Calculated properties

a free-standing (100) film of 6 cation layers cut from antipolar orthorhombic (Pbca) ZrO2, indexed on a 10.1 × 5.3 × 5.1 Å cell, with 1 × (O replaced by 2 F) on each face per 27 Å² cell by r2SCAN+rVV10 (remark: not checked against measurements) → mean bond length of O bound to 4 cations (at the surface) 2.21 Å, mean Bader charge of O bound to 4 cations (at the surface) -1.36 e
bare Ru(0001), reaction PhSH → SPh* + H* (by S-H scission; PhSH = benzenethiol), 1.01 nm² cell, gas at 10 Pa by transition-state theory on r2SCAN+rVV10 (remark: this method missed its lab check on sticking probabilities; the saddle may be that of another motion) → Arrhenius activation energy of the reaction from the adsorbed state (250 °C) 0.28 eV, log10 of the prefactor of the reaction from the adsorbed state in s⁻¹ (250 °C) 12.5, log10 of the rate constant of the reaction from the adsorbed state in s⁻¹ (250 °C) 9.8, log10 of the reverse rate constant in s⁻¹ (250 °C) -3.2, log10 of the reaction probability per collision (250 °C) 0.0
gas-phase ion-pair formation e⁻ + WCp → W⁺ + Cp⁻ + e⁻ by B2GP-PLYP-D3(BJ)//ωB97X-D3(BJ) (remark: not checked against measurements; a ground state's spin is unsure; a structure keeps a stray imaginary mode) → thermochemical threshold energy at 0 K 9.48 eV
the first transition state in the aqueous cleavage of the Si-Si bond of Si(SiH3)F2-SiH3 (a cluster model of silicon) by water (helped by NH3), 3 further explicit waters, etchant at 1 mol/L, associative path; at this point: Si-O forms and 2 H transfers by ωB97M-V/SMD//B3LYP-D4 → Si-Si Wiberg bond order (bond to the leaving group) 0.93, intrinsic atomic orbital charge on the central Si 1.16 e, intrinsic atomic orbital charge on the leaving Si 0.33 e, Si-O Wiberg bond order (forming bond) 0.37